First-principles data

hydroxylated m-HfO2(-111) with terminal and bridging OH coverages of 2.3 and 2.3 nm⁻², Cl atom (bonded to Hf of the surface; accepting an H bond from O) of reacted ZrCl4 (split into Cl3Zr (on Hf and O) and Cl (on Hf)), coverage 0.76 per nm² by r2SCAN on r2SCAN+rVV10 geometries (remark: other products may be lower) => Bader charge on Cl in the ground state -0.68 e, atoms-in-molecules (AIM) charge on Cl with the core vacancy present and its charge counted 0.05 e, increase in the adsorbate's Bader electron population with the core hole (an overestimate of the charge transfer) 0.24
amorphous SiO2 surface at a coverage of 4.1 OH per nm², Cl atom (bonded to Ta; Cl-Ta 2.26 Å) of intact adsorbed TaCl5, coverage 0.69 per nm² by r2SCAN on r2SCAN+rVV10 geometries (remark: one small patch, and a learned potential made the glass; the surface is metastable, as it has a lower form) => Bader charge on Cl in the ground state -0.47 e, atoms-in-molecules (AIM) charge on Cl with the core vacancy present and its charge counted 0.13 e, increase in the adsorbate's Bader electron population with the core hole (an overestimate of the charge transfer) 0.10
bare (0001)-oriented ruthenium surface, Cl atom (in C3H7Cl2Si; bonded to Si, and to Ru of the surface; one of 2 alike) of reacted Si(nPr)Cl3 (split into C3H7Cl2Si (on Ru) and Cl (on Ru)), coverage 0.99 per nm² by r2SCAN on r2SCAN+rVV10 geometries (remark: other products may be lower) => Bader charge on Cl in the ground state -0.68 e, atoms-in-molecules (AIM) charge on Cl with the core vacancy present and its charge counted -0.09 e, increase in the adsorbate's Bader electron population with the core hole (an overestimate of the charge transfer) 0.64
Mo(110)-(2×1) with 0.5 ML of O in threefold hollow sites, Cl atom (bonded to Al, and to Mo of the surface; one of 2 alike) of intact adsorbed AlCl3, coverage 0.89 per nm² by r2SCAN on r2SCAN+rVV10 geometries (remark: at best metastable, as a reacted form is lower) => Bader charge on Cl in the ground state -0.74 e, atoms-in-molecules (AIM) charge on Cl with the core vacancy present and its charge counted -0.08 e, increase in the adsorbate's Bader electron population with the core hole (an overestimate of the charge transfer) 0.35, initial-state Cl 2p3/2 CLS range over like atoms (max − min) 0.07 eV
Si(100)-(2×1), with one F on each dimer atom, Cl atom (in AlCl2; bonded to Al; Cl-Al 2.07 Å) of reacted AlCl3 (split into AlCl2F (with F from the slab, on F) and Cl (on Si)), coverage 0.85 per nm² by r2SCAN on r2SCAN+rVV10 geometries (remark: other products may be lower) => Bader charge on Cl in the ground state -0.78 e, atoms-in-molecules (AIM) charge on Cl with the core vacancy present and its charge counted 0.06 e, increase in the adsorbate's Bader electron population with the core hole (an overestimate of the charge transfer) 0.15